Crystal & Case & Method & Remark & ΔEB(O 1s, initial state) with respect to the pristine-film O average [eV] & O 1s binding energy shift in the initial-state approximation, relative to the same atom without the defect [eV] \\
\hline
amorphous gallium-zinc oxide (1:5 Ga:Zn) & O atom (bonded to 1 Ga and 2 Zn; 3.72 Å from the defect) at an O vacancy (charge +2; the missing O was bonded to 1 Ga and 3 Zn; nearest metals Zn at 2.0 Å, Zn at 2.4 Å, Zn at 2.6 Å, Ga at 2.6 Å and Zn at 3.0 Å) & r2SCAN & not checked against measurements; a learned potential made the glass; without the cell's charged background, about 0.2 eV higher per unit of positive charge; with the core hole its sign may differ & -0.45 & -0.09 \\
a-InGaZnO (In:Ga:Zn = 2:3:1) & O atom (bonded to 2 In and 1 Ga; 2.55 Å from the defect) at an O vacancy (charge +2; the missing O was bonded to 2 In, 1 Ga and 1 Zn; nearest metals In at 2.3 Å, Zn at 2.3 Å, In at 2.9 Å, Ga at 2.9 Å and Ga at 3.4 Å) & r2SCAN & not checked against measurements; a learned potential made the glass; without the cell's charged background, about 0.2 eV higher per unit of positive charge; with the core hole its sign may differ & 0.15 & 0.26 \\
a-InGaZnO (In:Ga:Zn = 1:4:1) & O atom (bonded to 1 In and 2 Ga; 3.62 Å from the defect) at interstitial H (charge -1; as H on metal; nearest metals Zn at 1.8 Å, In at 1.9 Å, Ga at 2.9 Å, Zn at 2.9 Å and In at 3.1 Å) & r2SCAN & not checked against measurements; a learned potential made the glass; usually not the lowest form at this charge; without the cell's charged background, about 0.2 eV higher per unit of positive charge; with the core hole its sign may differ & -0.10 & -0.22 \\